1. BiOSe (space group I4/mmm), (103) surface, ending in half a plane of Bi over OSe, from the bulk band edges: HSE06 ionization potential 5.41 eV
2. chloropyromorphite (Pb₅(PO₄)₃Cl), (101̄2) facet, O (out of Pb₂O) termination above O (out of Pb₂O₂), O, half a layer of Pb₂P₂O₂, Pb₂O (out of Pb₂O₂), 2 Pb (out of Pb₂O) and O, from the bulk band edges: HSE06 ionization potential 7.07 eV
3. vanadium sulfide VS (space group No. 63), (021) facet, half a layer of S termination above half a layer of V, half a layer of S and V, from the bulk band edges: r2SCAN ionization potential 4.93 eV
4. Mg4Te3S (space group Pmn21), (110) surface, ending in MgS over MgTe, from the bulk band edges: r2SCAN+rVV10 ionization potential 6.00 eV
5. ordered BaTe₀.₂Se₀.₈(010) surface (space group No. 71), Ba₅TeSe₄ termination above Ba₅TeSe₄, from the bulk band edges: r2SCAN+rVV10 ionization potential 4.53 eV
6. NiSb₂F₈(111̄) surface (space group No. 15), half a layer of F termination above Sb, from the bulk band edges: r2SCAN+U ionization potential 8.69 eV
7. potassium yttrium copper selenide K₂Y₄Cu₄Se₉ (space group No. 12), (001) facet, KCu termination above Se, from the bulk band edges: r2SCAN ionization potential 4.23 eV
8. KNa2FeO3 (space group Pnma), (001) surface, ending in 2 Na over O, from the bulk band edges: HSE06 ionization potential 4.28 eV
9. cesium yttrium bromide Cs₃Y₂Br₉ (space group No. 167), (112̄0) facet, 2 Br termination above 2 Cs, from the bulk band edges: HSE06 ionization potential 6.74 eV
10. magnesium ruthenium hydride Mg₂RuH₆ (space group No. 225), (331) facet, 2 H (out of MgH₃) termination above MgH (out of MgH₃) and Ru, from the bulk band edges: r2SCAN ionization potential 6.23 eV
11. alluaudite-type Na₃In₂(PO₄)₃(100) surface, O termination above 2 O, from the bulk band edges: r2SCAN ionization potential 8.05 eV
12. thortveitite-type Lu₂Si₂O₇(111) surface, O termination above LuO, from the bulk band edges: HSE06 ionization potential 7.59 eV
13. Na₂AuBi intermetallic (space group No. 63), (110) facet, half a layer of Na termination above Bi, from the bulk band edges: HSE06 ionization potential 3.54 eV
14. ordered Hf₀.₈₇₅Zr₀.₁₂₅O₂(110) surface (space group No. 1), 4 O termination above 2 O and HfZr, from the bulk band edges: r2SCAN ionization potential 6.29 eV
15. zirconium ruthenium antimonide Zr₂Ru₃Sb₂ (space group No. 160), (101̄1) facet, Zr termination above Ru, Sb, Ru, Zr and Ru, from the bulk band edges: HSE06 ionization potential 3.10 eV
16. TmWO4Cl (space group P-1), (111) surface, ending in Tm over O, from the bulk band edges: HSE06 (remark: 4f levels left out) ionization potential 7.54 eV
17. LaSiBO5 (space group P31), (10-10) surface, ending in O over O, LaSi (out of LaSiO) and O, from the bulk band edges: HSE06 ionization potential 8.29 eV
18. sodium niobium oxide NaNb₃O₈ (space group No. 72), (110) facet, O termination above O and 2 O, from the bulk band edges: r2SCAN ionization potential 8.43 eV
19. orthorhombic CsCaI₃(010) surface (space group No. 62), half a layer of CsI termination above I, from the bulk band edges: r2SCAN+rVV10 ionization potential 5.96 eV
20. gallium vanadium oxide GaVO₄ (space group No. 63), (112) facet, 2 O termination above O, from the bulk band edges: r2SCAN ionization potential 8.38 eV
21. C₁₂H₁₂CdI₂N₆(010) surface (space group No. 2), H termination above C and NH₂, from the bulk band edges: HSE06 ionization potential 5.47 eV
22. C12H12BN8Tl (space group P-1), (100) surface, ending in Tl over H, from the bulk band edges: HSE06 ionization potential 6.11 eV
23. Ge2Se3S (space group Cm), (40-1) surface, ending in Se over S, from the bulk band edges: r2SCAN+rVV10 ionization potential 6.18 eV
24. ordered In₀.₇₅Ga₀.₂₅N(111̄) surface (space group No. 8), In₂N₂ termination above InGaN₂, from the bulk band edges: HSE06 ionization potential 5.25 eV
25. bismuth zinc vanadium oxide BiZn₂VO₆ (space group No. 2), (010) facet, ZnO termination above O, from the bulk band edges: HSE06 ionization potential 7.30 eV
26. NaGe2VO6 (space group C2/c), (110) surface, ending in GeO over O, from the bulk band edges: HSE06 ionization potential 6.78 eV
27. lanthanum copper oxide LaCu₇O₁₂ (space group No. 204), (211) facet, O termination above O and O, from the bulk band edges: r2SCAN ionization potential 7.21 eV
28. barium zinc niobium oxide Ba₃ZnNb₂O₉ (space group No. 164), (101̄0) facet, half a layer of BaZnO termination above 2 O, from the bulk band edges: r2SCAN ionization potential 5.22 eV
29. Ba₅ZrN₄F₂(100) surface (space group No. 38), half a layer of BaF₂ termination above Ba₂N, from the bulk band edges: HSE06 ionization potential 2.12 eV
30. lanthanum hafnium selenide La₂HfSe₅ (space group No. 62), (100) facet, HfSe termination above 2 Se, from the bulk band edges: HSE06 ionization potential 5.75 eV
31. Cu2HgO4 (space group I41/amd), (001) surface, ending in half a plane of Hg over 2 O, from the bulk band edges: r2SCAN ionization potential 5.85 eV
32. Ba2YGaTe5 (space group Cmc21), (010) surface, ending in half a plane of Te over Te, from the bulk band edges: r2SCAN+rVV10 ionization potential 5.57 eV